Simulation summary

We ran LAK on r²SCAN geometries on an O atom (neighbours Zn at 1.90 Å (which has 3 O), Ga at 1.93 Å (5 O), In at 2.16 Å (4 O); 2.15 Å from the defect) at an O vacancy (charge +2; the missing O was bonded to 1 In and 3 Zn; nearest metals In at 1.6 Å, Zn at 2.5 Å, Zn at 2.5 Å, Zn at 2.7 Å and Ga at 3.0 Å) in amorphous In-Ga-Zn oxide (In:Ga:Zn = 1:1:4) (remark: such values missed their lab check; a learned potential made the glass) and found that its ¹⁷O quadrupolar coupling constant C_Q is 5.48 MHz and its electric-field-gradient (EFG) asymmetry η is 0.67. We ran scalar-relativistic r²SCAN on an isolated neutral B–Pb atom pair (lowest-energy electronic state found) and found that its E_HOMO at R = 1.1 Å is -5.99 eV, its E_HOMO at R = 1.2 Å is -5.94 eV, its E_HOMO at R = 1.3 Å is -5.82 eV, its E_HOMO at R = 1.4 Å is -5.66 eV, its E_HOMO at R = 1.5 Å is -5.48 eV and its E_HOMO at R = 1.6 Å is -5.29 eV. When O interstitial in amorphous In-Ga-O (In:Ga = 3:1) (charge -2, as an oxide ion, with O bonded to In at 2.10 Å, In at 2.17 Å, In at 2.21 Å, In at 2.31 Å) is calculated with r2SCAN (remark: a learned potential made the glass), the harmonic frequency of the defect's highest localized mode with the host clamped is 557 cm⁻¹ and the net Bader charge of that oxygen atom is -1.30 e. We ran LDA on t-Hf0.5Zr0.5O2:Eu (P42/nmc) with 6.25% Eu on the cation sublattice and 1.56% charge-compensating V_O on the O sublattice (stress-free, Hf15Zr15Eu2O63 SQS supercell, one configuration) (remark: the same calculation in r2SCAN+rVV10 missed its lab check) and found that its direction-averaged clamped-strain static permittivity is 59.0, its lowest eigenvalue of the clamped static dielectric tensor is 26.2, its middle eigenvalue of the static dielectric tensor at fixed strain is 56.3 and its maximum principal static dielectric constant, strain-clamped is 94.5. When dissociative electron capture by Ti(SH) in the gas phase to form Ti⁻ and SH is calculated with CCSD(T)//ωB97X-D3(BJ) (remark: not checked against measurements), the thermochemical threshold Eth(0 K) is 3.09 eV. When the reaction O-H* + AsH3 → O-AsH2* + H2 on a-Si2N2O surface with 1.7 NH2 nm⁻², 3.4 OH nm⁻² and 3.4 NH nm⁻² (1.18 nm² supercell, gas pressure 10 Pa) is calculated with transition-state theory on optB88-vdW//r²SCAN+rVV10 (remark: r2SCAN+rVV10 missed its lab check on sticking probabilities; its edge-sharing tetrahedra may be unusually reactive; one patch of a glass that a learned potential made; the slab has a lower form; with estimated vibrations), the log10(r_net / s⁻¹) per site at 150 °C, competing reactions neglected is -22.9, the log10(r_net / s⁻¹) per site at 250 °C, competing reactions neglected is -18.4, the log10(r_net / s⁻¹) per site at 350 °C, competing reactions neglected is -15.2 and the log10(r_net / s⁻¹) per site at 450 °C, competing reactions neglected is -13.0. When the Si-for-C substitution in the near-interface region of SiO2 on polar-oriented 4H-SiC (SiC side of interface 1 between Si-face 4H-SiC(0001) and SiO2, depth 1.1 Å, site with bonds to 4 Si) is calculated with HSE06 (remark: one site in one model; this method missed its lab check), the 29Si isotropic hyperfine interaction at the main spin-bearing atom, charge state +1 is -1.5 MHz. We ran PBEsol on a zirconium-on-gallium substitution in β-gallium oxide [No. 12] (defect with net charge +1 on a six-coordinate (octahedral) Ga site) and found that its nearest-neighbor Zr–O distance (2 O atoms) is 2.02 Å, its Zr–O stretching force constant for the 2 nearest O neighbors is 11.4 eV/Å², its distance between Zr and its 3rd closest O neighbor is 2.03 Å, its Zr–O stretching force constant for the 3rd nearest O atom is 9.8 eV/Å², its Zr–O distance (4th nearest O atom) is 2.13 Å and its Zr–O stretching force constant for the 4th nearest O atom is 5.6 eV/Å². We ran PBEsol on HSE06 geometries on a tungsten-on-indium substitution adjacent to a vacant zinc site in monoclinic IGZO (InGaZnO4) [No. 10] (Ga and Zn ordered in rows, charge +2, spin 1/2, on the In site with 6 O at a mean 2.19 Å, about C1 symmetry, nucleus: Zn with 4 O at 1.97 to 2.00 Å, 2.0 Å from the atom with the most spin) (remark: not fully relaxed) and found that its ⁶⁷Zn quadrupolar coupling constant CQ is 9.41 MHz and its Voronoi spin population of the atom is 0.013 electrons. When SiCl4 adsorbed on fluorinated anatase TiO2(001), with 4.7 terminal F per nm² (adsorbed without dissociation, 0.78/nm²) is calculated with r²SCAN+rVV10 (remark: the real surface's reconstruction is left out), the surface deformation energy is 1.81 eV, the molecular deformation energy on adsorption is 2.86 eV, the interaction energy of adsorbate and substrate frozen in their adsorbed geometries is -5.70 eV, the nonlocal dispersion contribution to the adsorption energy is -0.54 eV, the adsorption-induced change in zero-point energy is 0.03 eV and the maximum adsorbate vibrational wavenumber (harmonic approximation) is 835 cm⁻¹. When an isolated neutral Br–Re atom pair (lowest-energy electronic state found) is calculated with scalar-relativistic r²SCAN, the E_HOMO at R = 0.35 Å is -3.65 eV, the E_HOMO at R = 0.4 Å is -4.23 eV, the E_HOMO at R = 0.45 Å is -4.13 eV, the E_HOMO at R = 0.5 Å is -4.59 eV, the E_HOMO at R = 0.6 Å is -4.37 eV and the E_HOMO at R = 0.7 Å is -4.44 eV. When electron-impact ion-pair formation of Cd⁺ and S⁻ from gas-phase CdS is calculated with ωB97M-V//ωB97X-D3(BJ) (remark: not checked against measurements), the thermochemical threshold Eth(0 K) is 7.72 eV. When the reaction Ir(cyclo[CCH2CH2CHCHCH2CH2CH])(EtCp)* → Ir(EtCp)* + cyclo[CCH2CH2CHCHCH2CH2CH]* on Si-terminated IrSi(011) (axes b < a < c) is calculated with rev-vdW-DF2 (remark: this method missed its lab check; the path may rise further; the barrier may be far too high, as the path may not begin at the reactant's lowest pose; only an estimate, as no saddle converged), the activation energy from the adsorbed reactant is 1.62 eV. We ran scalar-relativistic r²SCAN on an isolated neutral F–Hg atom pair (for the lowest-energy unrestricted determinant found) and found that its number of unpaired electrons (nα − nβ) at r = 1.2 Å is 1, its number of unpaired electrons (nα − nβ) at r = 1.3 Å is 1, its number of unpaired electrons (nα − nβ) at r = 1.4 Å is 1, its number of unpaired electrons (nα − nβ) at r = 1.5 Å is 1, its number of unpaired electrons (nα − nβ) at r = 1.6 Å is 1 and its number of unpaired electrons (nα − nβ) at r = 1.8 Å is 1. We ran r²SCAN+rVV10//rev-vdW-DF2 on the decomposition of surface-bound CH3CHCH to surface-bound CH3CCH and hydrogen adatom on Mo(110) (remark: the same calculation in rev-vdW-DF2 missed its lab check; no saddle, as the path falls straight to the products; the top lies below the separated reactants or products) and found that its energy barrier of the proposed pathway from the adsorbed reactant is -0.09 eV. We ran HSE06 on interstitial Pt in cubic Y2O3 [Ia-3] (remark: a lower state may be missing; spin-orbit coupling matters here, and is left out; less sure for a partly filled d or f shell; a charge may not be stable; the carriers may be the host's own; the host's gap may be too narrow; this method missed its lab check) and found that its (2-/3-) CTL above the VBM is 5.56 eV and its (2-/3-) CTL below the CBM is 0.09 eV. We ran ωB97M-V//ωB97X-D3(BJ) on gaseous SiF2I2 (name: difluorodiiodosilane) (remark: not checked against measurements) and found that its EA_ad is 1.36 eV and its VDE (anion) is 2.75 eV. We ran RPBE//r²SCAN+rVV10 on the reaction N-H* + RuCp2 → N-Ru(C5H5)* + CpH (first ligand exchange) on β-Si3N4(0001) bearing 6.0 NH2 groups and 6.0 NH groups per nm² (cell cross-section 1.50 nm² parallel to the surface) (remark: r2SCAN+rVV10 missed its lab check on barriers) and found that its barrier height referenced to the adsorbed state is 3.31 eV, its ETS relative to separated reactants is 3.53 eV, its backward barrier from the adsorbed products is 0.44 eV and its overall reaction barrier, maximum energy rise from any state to a subsequent state, including product desorption is 3.53 eV. We ran r2SCAN on an O vacancy decorated with NH near the interface of amorphous HfO2 on amorphous InGaZn4O7 (d_int = 0.2 Å (in a-HfO2, from interface #1)) (remark: one site in one model; the passivant doesn't stay bonded at the defect; this method missed its lab check) and found that its equilibrium N-H bond length, charge state +3 is 1.027 Å, its harmonic N-H stretch frequency at charge +3 is 3314 cm⁻¹, its anharmonic ν(N-H), q = +3 is 3142 cm⁻¹, its harmonic N-D stretch wavenumber at charge state +3 is 2421 cm⁻¹ and its anharmonic N–D stretching-mode wavenumber (q = +3) is 2329 cm⁻¹. When a free-standing (001) slab of tetragonal (P42/nmc) Hf0.5Zr0.5O2 with 3 cation layers (Miller indices referred to a 3.6 × 3.6 × 5.2 Å cell, alternating Hf and Zr planes, clean surface) is calculated with r²SCAN+rVV10 (remark: not checked against measurements), the surface formation energy (mean of both faces) is 1.65 J m-2, the ΔE vs. bulk monoclinic (P21/c) is 974.6 meV per cation, the relative energy of the parent bulk polymorph, referenced to bulk monoclinic P21/c is 94.5 meV per cation and the size of the vacuum-level shift from one face to the other is 0.01 eV. We ran ωB97M-V/SMD//B3LYP-D4 with no outer waters on the aqueous conversion of [Cu(C6H5O7)(OH)(H2O)]²⁻ (distorted square pyramidal, doublet, ligand bound by 1 alcohol OH and 2 carboxyl O, protonated at coordinated alcohol O) to [Cu(C6H5O7)(OH)(H2O)2]²⁻ (octahedral, doublet, ligand bound by 1 alcohol OH and 2 carboxyl O, protonated at coordinated alcohol O) (balanced by liquid water; ligand, in any protonation state: citrate) (remark: not checked against measurements) and found that its ΔG°(25 °C) is 13.3 kJ mol⁻¹. We ran rev-vdW-DF2 on CH3C(CH3)O adsorbed on the (131) surface of C54-phase TiSi2 with mixed Si/Ti termination (lattice parameters a < b < c) and found that its change in zero-point vibrational energy (ZPVE) upon adsorption is 0.05 eV, its net adsorbate charge (Bader partitioning of the electron density) is -1.04 e, its ΔΦ_ads at an area of 1.11 nm² per adsorbate is -0.07 eV and its wavenumber of the stiffest harmonic adsorbate mode is 3011 cm⁻¹. We ran r2SCAN on a Ga atom (neighbours O at 1.87, 1.90, 1.91, 1.93 and 2.29 Å; nearest metal Ga at 3.10 Å; 3.94 Å from the defect) at an O vacancy (charge +2; the missing O was bonded to 1 In and 2 Ga; nearest metals In at 2.1 Å, Ga at 2.2 Å, Ga at 2.3 Å, Ga at 2.7 Å and Ga at 3.2 Å) in In-Ga-O in the amorphous phase (In:Ga at. ratio 1:1) (remark: such values missed their lab check; a learned potential made the glass; includes a lasting rearrangement of the glass) and found that its ⁷¹Ga quadrupolar coupling constant C_Q is 25.3 MHz and its electric-field-gradient (EFG) asymmetry η is 0.39. When the dissociation of adsorbed N2H4 into 2 adsorbed NH2 on Ir(111) with 7.8 preadsorbed NH per nm² (1.03 nm² of surface per periodic cell) is calculated with harmonic transition-state theory on rev-vdW-DF2 (remark: this method missed its lab check on clean surfaces' barriers; the barrier may be too high, as the path starts above the reactants' lowest state; the layer rearranges into a higher form than its reference, and a lower one may exist; any barrier to entering the layer is left out), the log10 of the unblocked reaction probability per gas-surface encounter at 300 °C (no blocking by the layer) is -2.6. When a neutral Sb atom on As's site in clean GaAs(001)-c(4×4)α (1.28 nm² cell) is calculated with RPBE//r²SCAN+rVV10 (remark: r2SCAN+rVV10 missed its lab check), the segregation energy from the eighth atomic layer to the top atomic layer (negative if favourable) is -0.68 eV, the segregation energy from the eighth atomic layer to the second atomic layer (a fourfold site) (negative if favourable) is -0.12 eV, the segregation energy from the eighth atomic layer to the second atomic layer (a fourfold site next to two anions) (negative if favourable) is -0.42 eV, the segregation energy from the eighth atomic layer to the second atomic layer (a threefold site) (negative if favourable) is -0.33 eV, the segregation energy from the eighth atomic layer to the second atomic layer (a threefold site next to one anion) (negative if favourable) is -0.47 eV and the segregation energy from the eighth atomic layer to the fourth atomic layer (negative if favourable) is -0.10 eV. When the gas-phase silylation MoOCl4 + SiHCl3 → MoO(SiCl3)Cl3 + HCl is calculated with PBE0-D3(BJ)//ωB97X-D3(BJ) (ωB97X-V for some structures) (remark: not checked against measurements), the H(TS) − H(separated reactants) at 298 K on the singlet (S = 0) surface is 121.0 kJ mol⁻¹. We ran DD-PBE0 on HSE06 geometries on interstitial oxygen adjacent to interstitial oxygen in alpha-quartz silica (charge 0, spin 1, about C1 symmetry, nucleus: Si with 4 O at 1.60 to 1.62 Å, 2.82 Å from the atom with the most spin) and found that its Voronoi spin population of the atom is 0.000 electrons. We ran RPBE-D3//r²SCAN+rVV10 on MoCl5 adsorbed on hydroxylated monoclinic ZrO2(-111), with 4.5 bridging OH per nm² (coverage 0.75 per nm², intact) (remark: not checked against measurements; a bond of the surface opens) and found that its adsorbate binding energy Eb (more negative = stronger binding) is -2.87 eV. When the gas-phase ion-pair formation e⁻ + CF3CHFCHF2 → CF3CHF⁻ + CHF2⁺ + e⁻ (parent molecule: 1,1,1,2,3,3-hexafluoropropane) is calculated with CCSD(T)//ωB97X-D3(BJ) (remark: not checked against measurements), the thermochemical threshold Eth(0 K) is 11.14 eV. We ran HSE06 (relaxed in HSE06) on the N-for-O substitution in amorphous Ga-Zn oxide with 1 Ga to every 5 Zn (oxygen site, original nearest neighbors: Ga 1.81 Å, Zn 1.86 Å, Zn 1.92 Å) (remark: a learned potential made the glass; not checked against measurements, and a related check on crystals missed; one site in one model; includes a lasting rearrangement of the glass) and found that its effective electron correlation energy (U) is -0.20 eV. When the gas-phase reaction e + CHF2CF2CHF2 → CHF2CFCHF2 + F⁺ + 2e (parent molecule: 1,1,2,2,3,3-hexafluoropropane) is calculated with ωB97M-V//ωB97X-D3(BJ), the thermochemical threshold Eth(0 K) is 22.46 eV. When an O atom (bonded to 1 In, 1 Ga and 2 Zn at 1.83 to 2.34 Å) in amorphous InGaZnO_x (In/Ga/Zn molar ratio 3/1/2) (sample 5, generated by quenching, no defect introduced) is calculated with HSE06 on r²SCAN geometries (remark: such values missed their lab check; a learned potential made the glass; the sign means little, as η is near 1), the ¹⁷O quadrupolar coupling constant C_Q is 3.45 MHz.